First-principles data

We ran HSE06 on r2SCAN geometries on an O atom (bonded to 2 In and 2 Zn; 2.74 Å from the defect) at an O vacancy (charge 0; the missing O was bonded to 2 Ga and 3 Zn; nearest metals Zn at 1.7 Å, Ga at 1.7 Å, Ga at 2.3 Å, Zn at 2.4 Å and Zn at 2.5 Å) in amorphous InGaZnO4 of low density (5.53 g/cm³) (remark: such values missed their lab check; a learned potential made the glass) and found that its ¹⁷O C_Q is 4.29 MHz.